Calculated properties

Calculations on WNbVSi6 (space group P2) (-2.4% uniaxial strain along [001]) with SevenNet-l3i5 (machine-learned potential) yield an energy difference ΔE with respect to the unstrained lattice of 4.932 meV/atom and a uniaxial stress (tension positive) of -4.892 GPa.
Calculations on cinnabar-type HgSe (+1% (0001) biaxial strain, out-of-plane dimension fixed) with SevenNet-l3i5+D3(BJ) (machine-learned potential) yield an energy difference ΔE with respect to the unstrained lattice of 1.043 meV/atom and an average in-plane normal stress (+ tensile, − compressive) of 0.615 GPa.
With PBEsol+D3(BJ), we obtain for As3Sb (space group Pm) (-0.8% uniaxial strain along [001]) an energy difference ΔE with respect to the unstrained lattice of 0.707 meV/atom and a uniaxial stress (tension positive) of -1.370 GPa.
Calculations on hexagonal AuGeLu (space group P6_3mc) (uniaxial strain ε = -0.5% along [0001]) with DFT-PBEsol yield an energy difference ΔE with respect to the unstrained lattice of 0.242 meV/atom and a uniaxial stress (tension positive) of -0.759 GPa.
With PET-OMAD-S (machine-learned potential), we obtain for monoclinic B3Ga4P7 (space group Cm) (uniaxial strain ε = -1.5% along [001]) an energy difference ΔE with respect to the unstrained lattice of 2.320 meV/atom and a uniaxial stress (tension positive) of -3.068 GPa.
With GFN1-xTB (tight binding), we obtain for rhombohedral ordered Sn0.1Si0.9 (space group R3m) (under +1.5% shear between [11-20] and [0001]) an energy difference ΔE with respect to the unstrained lattice of 0.543 meV/atom and a tangential stress of 0.506 GPa.
Calculations on rhombohedral Al10CoMo (space group R-3) (uniaxial strain ε = -1.5% along [1-100]) with MACE-MPA-0 (machine-learned potential) yield an energy difference ΔE with respect to the unstrained lattice of 1.389 meV/atom and a uniaxial stress (tension positive) of -2.054 GPa.
With rigid-ion Morse (force field), we obtain for rhombohedral AlO3Sc (space group R3c) (uniaxial strain ε = +2.4% along [11-20]) an energy difference ΔE with respect to the unstrained lattice of 5.495 meV/atom and a uniaxial stress (tension positive) of 7.350 GPa.
Calculations on a nanosheet of AsMn2PS6 (in-plane εxx = εyy = +3%) with SevenNet-l3i5 (machine-learned potential) yield an energy difference ΔE with respect to the unstrained lattice of 10.87 meV/atom and an average in-plane stress (tensile positive) of 1.752 N/m.
Calculations on orthorhombic MoSi6W2 (space group C222) ([001] axis strained by -1.5%, remaining dimensions unchanged) with MACE-MPA-0 (machine-learned potential) yield an energy difference ΔE with respect to the unstrained lattice of 5.116 meV/atom and a uniaxial stress (tension positive) of -8.330 GPa.
With DFT-PBEsol, we obtain for rhombohedral LuNaS2 (space group R-3m) (uniaxial strain ε = +4.5% along [1-100]) an energy difference ΔE with respect to the unstrained lattice of 12.98 meV/atom and a uniaxial stress (tension positive) of 4.428 GPa.
With PET-OMAD-S (machine-learned potential), we obtain for monoclinic HfO2 (space group P2_1/c) (uniaxial strain ε = -1% along [010]) an energy difference ΔE with respect to the unstrained lattice of 0.907 meV/atom and a uniaxial stress (tension positive) of -2.495 GPa.
Calculations on WFe (space group Cmmm) (-1% uniaxial strain along [001]) with EAM (force field) yield an energy difference ΔE with respect to the unstrained lattice of 1.156 meV/atom and a uniaxial stress (tension positive) of -2.668 GPa.
With PET-OMat-S (machine-learned potential), we obtain for chalcopyrite AgInSe2 (space group I-42d) ((001) biaxial strain, ε = -1%) an energy difference ΔE with respect to the unstrained lattice of 0.683 meV/atom and an average in-plane normal stress (+ tensile, − compressive) of -0.374 GPa.
Calculations on orthorhombic ordered Sr3Si0.5Ge0.5O (space group Pmma) (+2.4% (001) biaxial strain, out-of-plane dimension fixed) with DFT-PBE yield an energy difference ΔE with respect to the unstrained lattice of 9.320 meV/atom and an average in-plane normal stress (+ tensile, − compressive) of 2.278 GPa.
Calculations on tetragonal Cu2GeTe4Zn (space group I-42m) (uniaxial strain ε = +1.5% along [001]) with DFT-PBEsol yield an energy difference ΔE with respect to the unstrained lattice of 0.784 meV/atom and a uniaxial stress (tension positive) of 0.624 GPa.
Calculations on monoclinic ordered GeSe0.5Te0.5 (space group Cm) ((010) biaxial strain, ε = -1%) with SevenNet-l3i5 (machine-learned potential) yield an energy difference ΔE with respect to the unstrained lattice of 0.998 meV/atom and an average in-plane normal stress (+ tensile, − compressive) of -0.622 GPa.
Calculations on rhombohedral CoF3 (space group R-3c) (under +1.8% shear between [11-20] and [0001]) with MACE-MPA-0 (machine-learned potential) yield an energy difference ΔE with respect to the unstrained lattice of 0.599 meV/atom and a tangential stress of 0.784 GPa.
With MACE-MPA-0 (machine-learned potential), we obtain for orthorhombic ordered PtGe0.5Si0.5 (space group Pmc2_1) ((001) biaxial strain, ε = +2%) an energy difference ΔE with respect to the unstrained lattice of 8.172 meV/atom and an average in-plane normal stress (+ tensile, − compressive) of 3.993 GPa.
With SevenNet-l3i5 (machine-learned potential), we obtain for monoclinic CdMgO3Zn (space group Cm) ((001) biaxial strain, ε = +3%) an energy difference ΔE with respect to the unstrained lattice of 10.02 meV/atom and an average in-plane normal stress (+ tensile, − compressive) of 3.813 GPa.
With PET-OMat-S (machine-learned potential), we obtain for monoclinic Al5As7GaIn (space group Cm) (uniaxial strain ε = +2% along [010]) an energy difference ΔE with respect to the unstrained lattice of 2.761 meV/atom and a uniaxial stress (tension positive) of 1.825 GPa.
Calculations on rhombohedral AlO4ScZn (space group R3m) ((0001) biaxial strain, ε = +1%) with MACE-MPA-0 (machine-learned potential) yield an energy difference ΔE with respect to the unstrained lattice of 1.968 meV/atom and an average in-plane normal stress (+ tensile, − compressive) of 2.779 GPa.
Calculations on alpha-MgO4S (uniaxial strain ε = -0.75% along [010]) with DFT-PBEsol yield an energy difference ΔE with respect to the unstrained lattice of 0.337 meV/atom and a uniaxial stress (tension positive) of -0.893 GPa.
With DFT-PBE, we obtain for trigonal Cd5MgS3Se3 (space group P3m1) (-1.5% (0001) biaxial strain, out-of-plane dimension fixed) an energy difference ΔE with respect to the unstrained lattice of 5.124 meV/atom and an average in-plane normal stress (+ tensile, − compressive) of -1.793 GPa.
Calculations on LaCeNiO4 (space group I4mm) (-1.5% biaxial strain in the (001) plane) with PET-OMat-S (machine-learned potential) (remark: doubtful: it relaxed to a cell whose proportions differ from the given one's by over 8%) yield an energy difference ΔE with respect to the unstrained lattice of 4.422 meV/atom and an average in-plane normal stress (+ tensile, − compressive) of -3.606 GPa.
Calculations on tetragonal Pb2Se2SnTe (space group I4mm) (uniaxial strain ε = -2.25% along [100]) with PET-MAD-S 1.6 (machine-learned potential) yield an energy difference ΔE with respect to the unstrained lattice of 1.973 meV/atom and a uniaxial stress (tension positive) of -0.894 GPa.
With WC, we obtain for hexagonal ordered Ta0.5Nb0.5WS2Se2 (space group P-6m2) ((0001) biaxial strain, ε = -1.6%) (remark: doubtful: it includes the strain energy of another functional's geometry) an energy difference ΔE with respect to the unstrained lattice of 10.26 meV/atom.
With Tersoff (force field), we obtain for Ge5Si (space group Imm2) (-3% uniaxial strain along [100], other dimensions held) an energy difference ΔE with respect to the unstrained lattice of 10.37 meV/atom and a uniaxial stress (tension positive) of -5.057 GPa.
Calculations on monoclinic O8PbRu3 (space group C2/m) (uniaxial strain ε = -2% along [001]) with MACE-MPA-0 (machine-learned potential) yield an energy difference ΔE with respect to the unstrained lattice of 1.344 meV/atom and a uniaxial stress (tension positive) of -1.764 GPa.
Calculations on trigonal ordered Ge0.875Sn0.125 (space group P3m1) (+3% (0001) biaxial strain, out-of-plane dimension fixed) with DFT (LDA) yield an energy difference ΔE with respect to the unstrained lattice of 20.04 meV/atom and an average in-plane normal stress (+ tensile, − compressive) of 4.287 GPa.
With SevenNet-l3i5 (machine-learned potential), we obtain for tetragonal CoRu7 (space group P4/mmm) ([001] axis strained by +1.6%, remaining dimensions unchanged) an energy difference ΔE with respect to the unstrained lattice of 3.906 meV/atom and a uniaxial stress (tension positive) of 5.710 GPa.
With DFT-PBE, we obtain for rhombohedral CdPbSeTe (space group R3m) ((10-10) biaxial strain, ε = +1.2%) an energy difference ΔE with respect to the unstrained lattice of 1.634 meV/atom and an average in-plane normal stress (+ tensile, − compressive) of 0.814 GPa.